Computed values

crystal & symmetry & functional & result \\
\hline
CuCdPS$_4$ & Pna2$_1$, no. 33 & HSE06 & calculated bandgap 2.6 eV \\
YFe$_3$Co$_2$ & P6/mmm, no. 191 & r2SCAN & calculated density 7.14 g/cm^3; decomposition energy (negative if stable) 70 meV/atom; E$_{coh}$ per atom 4.68 eV/atom; electronic DOS g(E$_F$) 0.57 per eV per atom \\
ThMoTe$_2$O$_9$ & C2/c, no. 15 & HSE06 & calculated E$_g$^dir 4.44 eV \\
orthorhombic NdNiO$_3$ & - & r2SCAN+U & formation energy per atom -2.4 eV/atom \\